First-principles data

Formula; Case; Method; Remark; Result
a shorted capacitor of tetragonal (P4mm) KNbO3 (001) between SrO-ended SrVO3(001) electrodes; 17 cation planes thick, ending in NbO2, cubic perovskite SrVO3 strained to fit the film, abrupt single-domain model; PBEsol on r²SCAN+rVV10 geometries; "not checked against measurements; sensitive to the k-mesh; carriers spilled into the film in r2SCAN+rVV10, so barriers and fields reflect a pinned band edge, not the interface"; E_z in the film (+z along the out-of-plane polarization) -0.4 MV/cm
short-circuited W(110)/Hf0.5Zr0.5O2(001)/W(110) capacitor with a polar Pca2_1 film; 8 cation planes thick, ordered alloy, bcc W strained to fit the film, abrupt single-domain model, polarization counted from cubic fluorite, with 1/2 O added and 1/2 H added for each outermost cation at its top interface, polarized toward the top interface; r²SCAN+rVV10; not checked against measurements; E_z in the film (+z along the out-of-plane polarization) 0.4 MV/cm
a shorted capacitor of tetragonal (P4mm) PbTiO3 (001) between SrO-ended SrIrO3(001) electrodes; 17 cation planes thick, ending in TiO2, cubic perovskite SrIrO3 strained to fit the film, abrupt single-domain model; PBEsol on r²SCAN+rVV10 geometries; "not checked against measurements; carriers spilled into the film in r2SCAN+rVV10, so barriers and fields reflect a pinned band edge, not the interface"; E_z in the film (+z along the out-of-plane polarization) -3.9 MV/cm
(111)-oriented polar orthorhombic ZrO2 (space group Pca2_1) between short-circuited nitrogen-terminated WN(0001) electrodes; 6 cation planes thick, NiAs-type WN strained to fit the film, abrupt single-domain model, polarization counted from cubic fluorite; r²SCAN+rVV10; "not checked against measurements; an electrode reconstructed"; E_z in the film (+z along the out-of-plane polarization) -6.2 MV/cm
a shorted capacitor of polar (Pca21) Hf0.5Zr0.5O2 (001) between Mo(110) electrodes; 8 cation planes thick, ordered alloy, bcc Mo strained to fit the film, abrupt single-domain model, polarization counted from cubic fluorite, with 1/2 H added for each outermost cation at its top interface, polarized away from the top interface; LDA on r²SCAN+rVV10 geometries; not checked against measurements; E_z in the film (+z along the out-of-plane polarization) -0.9 MV/cm
a shorted capacitor of wurtzite Al0.67Sc0.33N (0001) between Pt(111) electrodes; 8 cation planes thick, ordered alloy with zigzag chains of the rarer cation, fcc Pt strained to fit the film, abrupt single-domain model, with Mg in place of all the outermost cations at its top interface, polarized away from the top interface; RPBE on r²SCAN+rVV10 geometries; not checked against measurements; E_z in the film (+z along the out-of-plane polarization) 0.0 MV/cm
(0001)-oriented wurtzite-type AlN between Ru(0001) electrodes at zero bias; 6 cation planes thick, hcp Ru strained to fit the film, abrupt single-domain model; RPBE on r²SCAN+rVV10 geometries; "not checked against measurements; the film is so thin that its interfaces distort its middle; sensitive to the k-mesh"; E_z in the film (+z along the out-of-plane polarization) 1.4 MV/cm
short-circuited SrMoO3(001)/wurtzite AlN(0001)/SrMoO3(001) capacitor with SrO-terminated electrodes; 8 cation planes thick, cubic perovskite SrMoO3 strained to fit the film, single domain; TASK on r²SCAN+rVV10 geometries; "not checked against measurements; an electrode reconstructed; an interface reacted; sensitive to spin"; E_z in the film (+z along the out-of-plane polarization) -22.8 MV/cm
short-circuited Cu(111)/Hf0.5Zr0.5O2(001)/Cu(111) capacitor with a polar Pca2_1 film; 8 cation planes thick, ordered alloy, fcc Cu strained to fit the film, abrupt single-domain model, polarization counted from cubic fluorite; r²SCAN+rVV10; not checked against measurements; E_z in the film (+z along the out-of-plane polarization) 2.7 MV/cm
wurtzite Al0.67Sc0.33N(0001) film sandwiched between Ti-terminated TiN(111) electrodes under short-circuit conditions; 8 cation planes thick, ordered alloy with zigzag chains of the rarer cation, rock-salt TiN strained to fit the film, abrupt single-domain model; TASK on r²SCAN+rVV10 geometries; "not checked against measurements; the electrode is strained by up to 5.6%"; E_z in the film (+z along the out-of-plane polarization) 6.4 MV/cm
ferroelectric t-KNbO3(001) (P4mm) between (001)-oriented aluminum plates with no voltage across them; 16 cation planes thick, ending in NbO2 below and KO above, fcc Al strained to fit the film, abrupt single-domain model, polarized away from the top interface; TASK on r²SCAN+rVV10 geometries; "not checked against measurements; an electrode reconstructed; sensitive to the k-mesh; carriers spilled into the film in r2SCAN+rVV10, so barriers and fields reflect a pinned band edge, not the interface"; E_z in the film (+z along the out-of-plane polarization) -1.6 MV/cm
ferroelectric t-PbTiO3(001) (P4mm) between (001)-oriented rhodium plates with no voltage across them; 17 cation planes thick, ending in TiO2, fcc Rh strained to fit the film, abrupt single-domain model; PBEsol on r²SCAN+rVV10 geometries; "not checked against measurements; carriers spilled into the film in r2SCAN+rVV10, so barriers and fields reflect a pinned band edge, not the interface"; E_z in the film (+z along the out-of-plane polarization) -2.5 MV/cm
a shorted capacitor of polar (Pca21) Hf0.5Zr0.5O2 (111) between Ru(0001) electrodes; 6 cation planes thick, ordered alloy, hcp Ru strained to fit the film, abrupt single-domain model, polarization counted from cubic fluorite, with 1 O removed for each outermost cation at its top interface, polarized away from the top interface; r²SCAN+rVV10; not checked against measurements; E_z in the film (+z along the out-of-plane polarization) 2.9 MV/cm
(001)-oriented polar orthorhombic Hf0.5Zr0.5O2 (space group Pca2_1) between short-circuited carbon-terminated TiC(111) electrodes; 8 cation planes thick, ordered alloy, rock-salt TiC strained to fit the film, single domain, polarization counted from cubic fluorite; PBEsol on r²SCAN+rVV10 geometries; "not checked against measurements; an electrode reconstructed; an interface reacted"; E_z in the film (+z along the out-of-plane polarization) 1.2 MV/cm
metal–ferroelectric–metal stack (P4mm BaTiO3 (001) film, TiN (001) electrodes, short-circuited); 17 cation planes thick, ending in TiO2, rock-salt TiN strained to fit the film, abrupt single-domain model; TASK on r²SCAN+rVV10 geometries; "not checked against measurements; the electrode is strained by up to 6.1%; carriers spilled into the film in r2SCAN+rVV10, so barriers and fields reflect a pinned band edge, not the interface"; E_z in the film (+z along the out-of-plane polarization) -0.6 MV/cm
(0001)-oriented wurtzite-type Ga0.67Sc0.33N between Ti(0001) electrodes at zero bias; 8 cation planes thick, ordered alloy with zigzag chains of the rarer cation, hcp Ti strained to fit the film, single domain; RPBE on r²SCAN+rVV10 geometries; "not checked against measurements; an electrode reconstructed; an interface reacted"; E_z in the film (+z along the out-of-plane polarization) 2.9 MV/cm
a shorted capacitor of wurtzite Al0.75Sc0.25N (0001) between Zr-ended ZrN(111) electrodes; 8 cation planes thick, ordered alloy with zigzag chains of the rarer cation, rock-salt ZrN strained to fit the film, abrupt single-domain model; RPBE on r²SCAN+rVV10 geometries; "not checked against measurements; a band edge is near the Fermi level in r2SCAN+rVV10, so carriers may spill into the film"; E_z in the film (+z along the out-of-plane polarization) 6.2 MV/cm
wurtzite AlN(0001) capacitor with short-circuited Pt(111) electrodes; 10 cation planes thick, fcc Pt strained to fit the film, abrupt single-domain model; PBEsol on r²SCAN+rVV10 geometries; "not checked against measurements; an electrode reconstructed"; E_z in the film (+z along the out-of-plane polarization) 0.1 MV/cm
a shorted capacitor of tetragonal (P4mm) BaTiO3 (001) between RuO2-ended SrRuO3(001) electrodes; 17 cation planes thick, ending in BaO, cubic perovskite SrRuO3 strained to fit the film, abrupt single-domain model, with Ca in place of all the outermost cations at its top interface, polarized toward the top interface; PBEsol on r²SCAN+rVV10 geometries; "not checked against measurements; sensitive to spin; a band edge may be pinned at the Fermi level"; E_z in the film (+z along the out-of-plane polarization) -2.0 MV/cm
a shorted capacitor of tetragonal (P4mm) BaTiO3 (001) between V(001) electrodes; 17 cation planes thick, ending in BaO, bcc V strained to fit the film, abrupt single-domain model, polarity named as it started; r²SCAN+rVV10; "not checked against measurements; the electrode is strained by up to 5.9%; the film lost most of its polarization as it relaxed; carriers spilled into the film in r2SCAN+rVV10, so barriers and fields reflect a pinned band edge, not the interface; rough, as the potential in the film isn't linear"; E_z in the film (+z along the out-of-plane polarization) -0.1 MV/cm
shorted capacitor of monoclinic (P21/c) ZrO2 (001) between Ti-ended TiN(111) electrodes; 8 cation planes thick, clamped to the polar phase's lattice, twofold axis a along the polar phase's long axis, rock-salt TiN strained to fit the film, abrupt single-domain model; RPBE on r²SCAN+rVV10 geometries; not checked against measurements; OOP electric field magnitude in the film 0.0 MV/cm
wurtzite Al0.67Sc0.33N(0001) capacitor with short-circuited Al(111) electrodes; 8 cation planes thick, ordered alloy with zigzag chains of the rarer cation, fcc Al strained to fit the film, abrupt single-domain model, with 1/3 N added for each outermost cation at its top interface, polarized away from the top interface; TASK on r²SCAN+rVV10 geometries; "not checked against measurements; an electrode reconstructed"; E_z in the film (+z along the out-of-plane polarization) 1.9 MV/cm
wurtzite Al0.67Sc0.33N(0001) film sandwiched between N-terminated HfN(111) electrodes under short-circuit conditions; 8 cation planes thick, ordered alloy with zigzag chains of the rarer cation, rock-salt HfN strained to fit the film, abrupt single-domain model; PBEsol on r²SCAN+rVV10 geometries; "not checked against measurements; an electrode reconstructed"; E_z in the film (+z along the out-of-plane polarization) -4.2 MV/cm
P4mm PbZr0.5Ti0.5O3(001) ferroelectric capacitor with NbO2-terminated SrNbO3(001) top and bottom electrodes in short circuit; 17 cation planes thick, ending in PbO, ordered alloy, cubic perovskite SrNbO3 strained to fit the film, abrupt single-domain model; PBEsol on r²SCAN+rVV10 geometries; "not checked against measurements; sensitive to spin; carriers spilled into the film in r2SCAN+rVV10, so barriers and fields reflect a pinned band edge, not the interface"; E_z in the film (+z along the out-of-plane polarization) -1.3 MV/cm
shorted capacitor of monoclinic (P21/c) Hf0.5Zr0.5O2 (001) between Ti-ended TiN(111) electrodes; 8 cation planes thick, ordered alloy, clamped to the polar phase's lattice, twofold axis a along the polar phase's long axis, rock-salt TiN strained to fit the film, abrupt single-domain model; RPBE on r²SCAN+rVV10 geometries; not checked against measurements; OOP electric field magnitude in the film 0.2 MV/cm
a shorted capacitor of tetragonal (P4mm) PbTiO3 (001) between SrO-ended SrRuO3(001) electrodes; 17 cation planes thick, ending in TiO2, cubic perovskite SrRuO3 strained to fit the film, abrupt single-domain model, with Al in place of all the outermost cations at its top interface, polarized toward the top interface; PBEsol on r²SCAN+rVV10 geometries; "not checked against measurements; carriers spilled into the film in r2SCAN+rVV10, so barriers and fields reflect a pinned band edge, not the interface"; E_z in the film (+z along the out-of-plane polarization) -2.9 MV/cm
a shorted capacitor of polar (Pca21) Hf0.5Zr0.5O2 (001) between NbN(110) electrodes; 8 cation planes thick, ordered alloy, rock-salt NbN strained to fit the film, abrupt single-domain model, polarization counted from cubic fluorite; r²SCAN+rVV10; not checked against measurements; E_z in the film (+z along the out-of-plane polarization) -7.6 MV/cm
a shorted capacitor of polar (Pca21) HfO2 (001) between SrO-ended SrVO3(001) electrodes; 8 cation planes thick, cubic perovskite SrVO3 strained to fit the film, abrupt single-domain model, polarization counted from cubic fluorite; RPBE on r²SCAN+rVV10 geometries; "not checked against measurements; the electrode is strained by up to 7.2%; sensitive to spin"; E_z in the film (+z along the out-of-plane polarization) 3.1 MV/cm
short-circuited CoAl(110)/HfO2(001)/CoAl(110) capacitor with a ferroelectric Pca2_1 film; 8 cation planes thick, CsCl-type CoAl strained to fit the film, abrupt single-domain model, polarization counted from cubic fluorite; LDA on r²SCAN+rVV10 geometries; "not checked against measurements; the electrode is strained by up to 7.3%"; E_z in the film (+z along the out-of-plane polarization) 4.8 MV/cm
a shorted capacitor of tetragonal (P4mm) KNbO3 (001) between Ru-ended RuAl(001) electrodes; 17 cation planes thick, ending in KO, CsCl-type RuAl strained to fit the film, abrupt single-domain model; r²SCAN+rVV10; "not checked against measurements; the electrode is strained by up to 5.8%; sensitive to the k-mesh; carriers spilled into the film in r2SCAN+rVV10, so barriers and fields reflect a pinned band edge, not the interface"; E_z in the film (+z along the out-of-plane polarization) -1.4 MV/cm
a shorted capacitor of tetragonal (P4mm) BaTiO3 (001) between Ni-ended NiAl(001) electrodes; 16 cation planes thick, ending in TiO2 below and BaO above, CsCl-type NiAl strained to fit the film, abrupt single-domain model, polarized toward the top interface, reached by spontaneous reversal from the opposite polarity; LDA on r²SCAN+rVV10 geometries; "not checked against measurements; a band edge is near the Fermi level in r2SCAN+rVV10, so carriers may spill into the film"; E_z in the film (+z along the out-of-plane polarization) -0.4 MV/cm
wurtzite GaN(0001) capacitor with N-terminated WN(0001) electrodes under short-circuit boundary conditions; 8 cation planes thick, NiAs-type WN strained to fit the film, abrupt single-domain model; PBEsol on r²SCAN+rVV10 geometries; "not checked against measurements; an electrode reconstructed"; E_z in the film (+z along the out-of-plane polarization) 0.3 MV/cm